Simulation summary

CdI2 (P-3m1) by r2SCAN+rVV10 => theoretical band gap of the monolayer 2.91 eV, theoretical monolayer direct band gap 3.13 eV, theoretical monolayer bandgap with SOC 2.60 eV
Mg3(PO4)2·8H2O (C2/m) by HSE06 => theoretical band gap of the monolayer 6.41 eV
Bi2Se6Sn3 (R-3m) by HSE06 => theoretical band gap of the monolayer 0.47 eV
IRhTe (C2/m) by HSE06 => theoretical band gap of the monolayer 1.78 eV